First-principles data

At the r²SCAN+rVV10 with HSE06 band edges level, an interstitial N atom (Nᵢ) in aluminum antimonide AlSb (remark: a lower state may be missing; such peaks were too low in GaN) shows a peak photon energy emitted if electron capture by the 0 charge state is radiative of 0.62 eV.

According to ωB97M-V//ωB97X-D3(BJ), gaseous AlH2(SiMe3) (name: dihydrido(trimethylsilyl)aluminium) has an energy of the relaxed cation relative to the cation at the neutral geometry of -0.85 eV and an E(anion, optimized) − E(anion, neutral geometry) of -0.18 eV.

At the PBE0-D3(BJ) level, the gas-phase reaction TeMeI → TeMe + I shows a length of the Te-I bond to the dissociating ligand before dissociation of 2.687 Å, a total Wiberg-Mayer bond order to the leaving ligand of 0.97, a relaxed force constant of the bond that breaks of 170 N/m, a Bader charge of the leaving ligand in the reactant of -0.23 e and a vertical bond dissociation energy, electronic energy only of 227 kJ/mol.

According to harmonic transition-state theory on rev-vdW-DF2, the reaction CoCl* → Co* + Cl* on Co/Si-terminated CoSi(100) precovered with 15.4 Si per nm² (lateral cell area: 1.17 nm²) (remark: this method missed its lab check on clean surfaces' barriers; the surface itself rearranges; the layer rearranges into a higher form than its reference, and a lower one may exist) has a log₁₀ of the forward rate constant k_f (s⁻¹) at 200 °C of 11.9, a log₁₀ of the forward rate constant k_f (s⁻¹) at 300 °C of 12.0, a log₁₀ of the forward rate constant k_f (s⁻¹) at 400 °C of 12.1 and a log10 of the reverse rate constant in s⁻¹ at 300 °C, per site at unit coverages of 1.2.

At the transition-state theory on rev-vdW-DF2//r²SCAN+rVV10 level, AsH3 adsorbed on Cl-covered Si₀.₅Ge₀.₅(100)-(2×1) in which both atoms of every dimer carry one Cl each (1.22 nm² slab cell, gas phase at 10 Pa) (remark: not checked against measurements; one random arrangement of the alloy) shows a log10 θ_mol,eq (fractional, non-reactive) at 250 °C of -9.1.

According to RPBE, Cl substituting for Ti at the coincidence interface of C54 TiSi2(001) with bcc Ta(110) (one solute atom per 1.18 nm², matched at 6:15 surface cells, rotated by 10.7°, Ta strained by 1.6% and 0.2%, with a the shortest axis and c the longest) (remark: the same calculation in r2SCAN missed its lab check; an idealized interface, with no sites tried inside the Ta; the conductor would break within itself first) has a solute-induced change in the work of separation per solute atom in the Rice-Wang model, solute on the Ta side after fracture (negative = embrittling) of -3.76 eV.

According to r²SCAN + transition-state theory with r²SCAN vibrations, interstitial Ta (Taᵢ) in tantalum silicide TaSi₂ (P6₂22) (remark: this method missed its lab check on diffusion in compounds; a lower path may exist) has a log₁₀ of the defect's own diffusivity parallel to c (cm²/s, not multiplied by defect concentration) at 300 °C of -9.5.

At the HSE06 ΔSCF on r²SCAN+rVV10 geometries level, an I atom (in I3Si; bonded to Si, and to Al of the surface; one of 2 alike) of reacted SiI4 (split into I3Si (on Al and O) and I (on Al)) on bare (0001) surface of α-Al₂O₃ (adsorbate coverage of 0.73 per nm²) (remark: its lab check passed, but had no case like this; other products may be lower) shows an I 3d5/2 binding energy (referenced to the vacuum level of the adsorbate-free surface, calibrated to one measured line) of 626.01 eV.

At the hybrid DFT (HSE06) level, In on C's site in 4H-SiC (P63mc) (on the 2b site with 4 Si neighbours at a mean 1.88 Å) (remark: the host's gap may be too narrow; not checked against measurements) shows an acceptor level (−/0) above E_v of 2.05 eV and an acceptor level (−/0) below E_c of 1.09 eV.

According to rev-vdW-DF2//r²SCAN+rVV10, the reaction N-H* + Ru(EtCp)2 → N-Ru(EtCp)* + EtCpH (Ru(EtCp)2 = bis(ethylcyclopentadienyl)ruthenium) at a full inhibitor layer of butyltrihydroxysilane (bound by Si(nBu)(OH)3 + NH2* → SiC4H11O3* + NH3; 3.4 per nm²) on amorphous Si3N4 with 4.3 NH2 and 4.3 NH per nm² (1.16 nm² cell) (remark: not checked against measurements; from a constrained structure, not a true saddle; its edge-sharing tetrahedra may be unusually reactive; one patch of a glass that a learned potential made; the slab has a lower form) has a transition-state energy relative to the separated reactants of 5.74 eV, an activation barrier relative to the adsorbed state of 6.61 eV and an inhibitor-induced shift in transition-state energy (inhibited minus uninhibited surface, each at its best site) of 4.12 eV.

At the transition-state theory on rev-vdW-DF2//r²SCAN+rVV10 level, the reaction MoCl5 → MoCl4* + Cl* on TiN(100) (clean surface) (1.16 nm² slab cell, gas phase at 10 Pa) (remark: this method missed its lab check on sticking probabilities) shows an Arrhenius E_a of the reaction from the adsorbed state at 250 °C of 0.86 eV, a log k (base 10, k in s⁻¹) for the surface reaction from the adsorbed state at 250 °C of 4.5, a log10 of the back-reaction rate constant in s⁻¹ at 250 °C of 1.7 and a log10 of the gross forward rate per site in s⁻¹ at 250 °C, not corrected for the reverse reaction of 4.0.

At the transition-state theory on r²SCAN+rVV10 level, the etch step *RuF3 + *F → RuF4(g) (the Ru is an adatom, and takes F from the terrace) on Ru(0001) with 1.0×10¹⁴ cm⁻² F adsorbed on the terrace (A = 1.01 nm² per surface cell) (remark: not checked against measurements; a higher saddle may lie on the way; a structure isn't fully relaxed; the products lie above the transition state) shows a log10 of the rate coefficient for barrier crossing in s⁻¹ at 25 °C of 1.9, a log10 of the rate coefficient for barrier crossing in s⁻¹ at 250 °C of 6.5 and a log10 of the rate coefficient for barrier crossing in s⁻¹ at 600 °C of 8.9.

At the DFT (r2SCAN) level, a Zn atom (neighbours O at 1.99, 2.00, 2.07 and 2.16 Å; H at 1.87 Å; nearest metal Zn at 2.99 Å; 1.87 Å from the defect) at an O vacancy holding two H (charge +1; as two H on metals; the missing O was bonded to 2 In and 2 Zn; nearest metals Zn at 2.0 Å, In at 2.0 Å, Zn at 2.2 Å, In at 2.9 Å and Ga at 3.0 Å) in amorphous In-Ga-Zn oxide (In:Ga:Zn = 1:1:4) (remark: a learned potential made the glass; the structure isn't a minimum in HSE06; this form is never the stable one in HSE06) shows an integrated s spin density within the atom's PAW sphere of -0.003 electrons, a p component of the local spin magnetization in the PAW sphere of 0.009 electrons and a d-projected spin population within the atomic PAW sphere of 0.035 electrons.

According to r²SCAN ΔSCF on r²SCAN+rVV10 geometries, a surface O atom (bonded to 2 H and Hf; 0.2 Å above the adsorbate-free surface's top heavy atom) beside intact adsorbed HfI4 on HfO₂(-111) (monoclinic, hydroxylated, 2.3 terminal OH nm⁻² + 2.3 bridging OH nm⁻²) (adsorbate coverage of 0.76 per nm²) (remark: its lab check passed, but had no case like this; at best metastable, as a reacted form is lower; a bond of the surface opens) has an O 1s binding energy (referenced to the vacuum level of the adsorbate-free surface, calibrated to one measured line) of 539.31 eV, an O 1s BE shift from the substrate signal of 4.11 eV, an initial-state contribution to the O 1s core-level shift relative to the substrate peak of 2.28 eV and an O 1s core-level shift from the substrate line (final-state part only) of 1.83 eV.

At the transition-state theory on ωB97M(2)//PBE0-D3(BJ) level, the gas-phase reaction AsI3 + H2O → AsI2(OH) + HI (remark: not checked against measurements; the barrier from the reactants' complex may be much higher) shows a common logarithm of the pseudo-unimolecular rate constant in s⁻¹ at 200 °C with the co-reactant at 100 Pa of -5.7, a common logarithm of the pseudo-unimolecular rate constant in s⁻¹ at 300 °C with the co-reactant at 100 Pa of -4.2 and a common logarithm of the pseudo-unimolecular rate constant in s⁻¹ at 400 °C with the co-reactant at 100 Pa of -3.1.

According to DFT (r2SCAN), AlTi₂C MAX phase (P6₃/mmc) has a unit cell dimension a of 3.0549 Å and a unit-cell parameter c of 13.7153 Å. Experimentally, it has a = 3.06, c = 13.62 Å (H phase, Cr2AlC type).

According to r²SCAN-D4//ωB97X-D3(BJ), gaseous Ir(PH3)⁺ (triplet, cation of: (phosphine)iridium) (remark: the singlet is spin-contaminated, so the true gap is probably about twice this) has a singlet–triplet electronic energy gap (E_S − E_T) of 0.24 eV.

At the ωB97M-V//ωB97X-D3(BJ) level, gaseous AlH2(OMe) (name: dihydrido(methoxo)aluminium) shows an Al(3p) character of the attached electron's orbital at the anion's equilibrium geometry of 67 %, an Al(3s) character of the attached electron's orbital at the anion's equilibrium geometry of 14 %, a H(1s) character of the attached electron's orbital at the anion's equilibrium geometry of 7 %, an O(2p) character of the attached electron's orbital at the anion's equilibrium geometry of 5 %, a fraction of the relaxed anion's excess-electron orbital outside the occupied free-atom shells of 7 % and an RMS radius of the excess-electron orbital in the relaxed anion of 2.3 Å.

According to r²SCAN+rVV10, the reaction MoCl5 → MoCl4* + Cl* at a full inhibitor layer of benzotriazole (bound by benzotriazole → C6H5N3*; 2.0 per nm²), less one molecule per cell, on clean W(110) surface (slab cell with a surface area of 1.48 nm²) has a reacting Mo-Cl distance at the transition state of 3.07 Å, a reacting Mo-W distance at the transition state of 3.00 Å and a reacting Cl-W distance at the transition state of 2.72 Å.

At the DFT (r2SCAN) level, Mn impurity at the bcc Mo Σ9 (114)[1-10] symmetric tilt GB (on Mo sites, solute coverage 4.75 atoms/nm²) shows a nearest-neighbor Mn-Mo distance (shortest) of 2.43 Å, a Bader charge on the manganese solute of -0.19 e and a grain boundary expansion relative to the clean boundary, measured along the boundary normal of -0.25 Å.

At the r²SCAN+rVV10 level, a Sn atom (in C6H18N3O3Sn; bonded to 3 N, and to O of the surface) of the adsorbed product of the step O-Sn(NMe2)3* + O3 → O-Sn(NMe2)2(NMeCH2-OOOH)* (earlier: Sn(NMe2)4 binds at O-H and loses NMe2 as HNMe2) on (101) face of alpha-cristobalite SiO₂ carrying 4.9 hydroxyls per square nanometre as single silanols (adsorbate coverage of 0.61 per nm²) (remark: the product may have lower forms) shows a shortest Sn-N bond distance of 2.04 Å, a length of the longest tin–nitrogen bond of 2.05 Å, a bond length between adsorbate Sn and surface O of 1.95 Å and a vertical offset Δz from the highest non-H atom of the pre-adsorption surface of 1.6 Å.

At the HISS level, one extra H2O molecule (intact or dissociated into two OH groups) in amorphous In-Ga-Zn-O (In:Ga:Zn = 2:3:1) (at a site beside a void where it rests at charge 0 as two hydroxyls, with O bonded to Zn at 2.03 Å, In at 2.17 Å, In at 2.49 Å, and O bonded to Zn at 2.00 Å, In at 2.18 Å, In at 2.29 Å) (remark: a learned potential made the glass; not checked against measurements, and a related check on crystals missed; one site in one model) shows a total energy of the two-hydroxyl configuration minus that of the molecular configuration of -0.99 eV.

According to LAK on r²SCAN geometries, an O atom (bonded to 3 In and 1 Zn; to 1 In and 2 Zn without the defect; 2.63 Å from the defect) at interstitial H (charge -1; as H on metal; nearest metals Zn at 1.6 Å, Zn at 1.7 Å, In at 3.0 Å, Zn at 3.3 Å and In at 3.4 Å) in amorphous indium zinc oxide with an atomic In:Zn ratio of 2:1 (remark: such values missed their lab check; a learned potential made the glass; usually not the lowest form at this charge; the sign means little, as η is near 1) has a ¹⁷O quadrupolar coupling constant C_Q of 2.20 MHz.

At the rev-vdW-DF2 level, cubic TiF₃ (remark: open d shells are described poorly without a U) shows a minimum F-F distance of 2.776 Å and a shortest F-Ti interatomic distance of 1.963 Å.

At the HSE06 on r²SCAN geometries level, an O atom (bonded to 2 In and 2 Zn; 3.00 Å from the defect) at an O vacancy holding two H (charge +2; as one H on metal and a hydroxyl; the missing O was bonded to 1 In, 1 Ga and 2 Zn; nearest metals In at 2.0 Å, Zn at 2.2 Å, Zn at 2.4 Å, Ga at 2.6 Å and Zn at 3.5 Å) in amorphous In-Ga-Zn oxide (In:Ga:Zn = 1:1:2) (remark: such values missed their lab check; a learned potential made the glass; includes a lasting rearrangement of the glass) shows a ¹⁷O quadrupolar coupling constant C_Q of 1.15 MHz.

According to r²SCAN+rVV10, a free-standing (001) film of 6 cation layers cut from monoclinic (P21/c) Hf0.5Zr0.5O2 (Hf and Zr in alternate planes, with 1 × (O replaced by 2 Cl) on each face per 27 Å² cell) (remark: not checked against measurements) has a relative change in interlayer spacing from the bulk value for cation layers 1 and 2 (layer 1 at the face with the higher vacuum level) of -8.0 %, a relative change in interlayer spacing from the bulk value for cation layers 2 and 3 (layer 1 at the face with the higher vacuum level) of -2.7 %, a relative change in interlayer spacing from the bulk value for cation layers 3 and 4 (layer 1 at the face with the higher vacuum level) of -1.9 %, a relative change in interlayer spacing from the bulk value for cation layers 4 and 5 (layer 1 at the face with the higher vacuum level) of -2.8 % and a relative change in interlayer spacing from the bulk value for cation layers 5 and 6 (layer 1 at the face with the higher vacuum level) of -8.3 %.

According to r²SCAN+rVV10, the etch step Cl2(g) → Cl (on 1 Mg) + Cl (on 1 O) (Cl2 breaking its Cl-Cl bond) on bare MgO(100) (1.41 nm² cell) (remark: charges from the smooth valence density) has an overall Bader (AIM) charge on the atoms of gas-phase origin at the TS geometry of -0.72 e and a sum of the Bader charges of the atoms from the gas phase (products adsorbed) of -0.79 e.

At the rev-vdW-DF2 on r²SCAN+rVV10 geometries level, one Cl2 molecule in amorphous silicon oxycarbide with 9% C and no H (modelled as Si42C10O64) (at one cell's bottleneck, in a ring of 10 Si, 1 C and 9 O atoms, centred 2.39 Å from the nearest atom of the undisturbed glass, closest contact Cl to O 2.62 Å) (remark: not checked against measurements; the glass is a bond-switching model; for the intact gas, which may also react with the glass) shows a percolation barrier for permeation through the glass, measured from the free gas of 1.07 eV and a diffusion energy barrier ΔE_diff (top of the easiest pathway through the glass, with the lowest-energy site as zero) of 1.71 eV.

According to LAK on r²SCAN geometries, a Zn atom (bonded to 4 O at 1.99 to 2.05 Å) in amorphous indium zinc oxide with an atomic In:Zn ratio of 1:1 (defect-free, melt-quenched sample 3) (remark: such values missed their lab check; a learned potential made the glass; the sign means little, as η is near 1) has a QCC C_Q for Zn-67 of 21.5 MHz.

According to r²SCAN+rVV10, the band of the bend of OH bonded to two Zr (the higher in wavenumber of 2 such; 2 modes per cell) at the reacting site after the step O-H* + HfCl4 → O-HfCl3* + HCl on OH-terminated monoclinic ZrO₂(-111) (4.5 bridging OH nm⁻²) (A_cell = 1.3 nm²) (remark: such values missed their lab check in r2SCAN+rVV10; the product may have lower forms) has an intensity-weighted average harmonic wavenumber of 828 1/cm and an ω_harm (D in place of H) of 611 1/cm.

At the r²SCAN+rVV10 level, the TiN/o-Hf₀.₅Zr₀.₅O₂/TiN stack in short circuit ((001)-oriented Pca2_1 film, Ti-terminated (111) electrodes) (8 cation planes thick, ordered alloy, rock-salt TiN strained to fit the film, abrupt single-domain model, polarization counted from cubic fluorite, with 1/2 O added for each outermost cation at its top interface, polarized toward the top interface, planes counted from the interface that the polarization points away from) (remark: not checked against measurements) shows a DOS at the Fermi level in cation layer 7 of 0.037 per eV per cation and a DOS at the Fermi level in cation layer 8 of 0.15 per eV per cation.

At the rev-vdW-DF2 level, solid Pd(C9H12F6NO2)2 (C9H12F6NO2 has SMILES COCCN=C(C)CC([O-])(C(F)(F)F)C(F)(F)F) (molecular solid crystallizing in P-1, primitive cell containing 1 formula unit) (remark: this method missed its lab check on differences between like compounds; this functional's sublimation energies depend on the pseudopotentials) shows a vibrationless sublimation energy Δ_subE at 0 K of 162.7 kJ/mol, a ΔH_subl at T = 298 K of 157.0 kJ/mol, a crystal dissociation energy into unrelaxed monomers of 174.2 kJ/mol and an energy of the gas-phase optimised molecule relative to the isolated molecule in its crystal conformation of -11.5 kJ/mol.